DFT results

With PBEsol, we obtain for CrMo$_3$Ru$_2$ [R$\bar{3}$m] ((11$\bar{2}$0) in-plane biaxial strain of +2.4%) (remark: without LO-TO splitting) a top optical phonon of 379 cm⁻¹.

Calculations on HfNb$_2$Ru$_3$N$_6$ [P312] with PBEsol yield a density of states within about 0.4 eV of the Fermi level of 0.501 states/eV per atom, a shear modulus (Hill average) of 152.8 GPa, a Young's modulus (Hill average) of 395.8 GPa, an elastic constant C11 of 467.9 GPa, an elastic constant C12 of 206.8 GPa and an elastic constant C13 of 229.5 GPa.

Calculations on BaMgS$_2$O$_8$ [R$\bar{3}$] ((10$\bar{1}$0) in-plane biaxial strain of -1.2%) with PBEsol yield a volume of 12 Å³ per atom.

Calculations on Ca$_2$PdAu [Fm$\bar{3}$m] ((110) in-plane biaxial strain of +1%) with HSE06 yield a density of states within about 0.2 eV of the Fermi level of 0.337 states/eV per atom, a mean Fermi velocity of 8.534 10⁵ m/s, an energy relative to the unstrained cell of 0.998 meV/atom and a mean in-plane stress, positive in tension of 0.735 GPa.